Computed values

A neutral C interstitial in AuAl7 in Fm-3m (64-atom cell) was studied in r²SCAN-L, where its electronic DOS in a window of about ±0.4 eV centered on the Fermi energy equals 0.355 states/eV per atom.
Within vdW-DF3-opt1, tetragonal Ca$_3$YPt$_4$ in I4/mmm is found to have an electronic DOS in a window of about ±0.4 eV centered on the Fermi energy of 0.309 states/eV per atom.
Within HSE06 hybrid DFT, a neutral copper-site vacancy (V$_\text{Cu}$) in rhombohedral BaCu$_2$In in R-3m (32 atoms/cell) is found to have an electronic DOS in a window of about ±0.4 eV centered on the Fermi energy of 0.459 states/eV per atom.
hexagonal Zr$_4$ZnC$_2$Bi in P-6m2 was studied in HSEsol, where its electronic DOS in a window of about ±0.4 eV centered on the Fermi energy equals 0.442 states/eV per atom.
Within OFR2, a neutral Ti-on-Rh antisite in BaTiRhP₂ in I-4m2 (supercell of 25 atoms) (remark: doubtful: the average over energy may be far from the value at the Fermi level itself, and can even change the other way) is found to have an electronic DOS in a window of about ±0.4 eV centered on the Fermi energy of 0.469 states/eV per atom.
Within EV93, tetragonal CaYRh$_2$ in P4/mmm is found to have an electronic DOS in a window of about ±0.4 eV centered on the Fermi energy of 0.424 states/eV per atom.
Neutral antisite tin on the indium sublattice (Sn$_\text{In}$) in triclinic BaPt$_2$InSn in P-1 (30 atoms/cell) was studied in rev-vdW-DF2, where its electronic DOS in a window of about ±0.4 eV centered on the Fermi energy equals 0.543 states/eV per atom.
Within HISS, Co substituting for Ir in SrCaIr2Si2 in P4mm (1 in 8) is found to have an electronic DOS in a window of about ±0.4 eV centered on the Fermi energy of 0.361 states/eV per atom.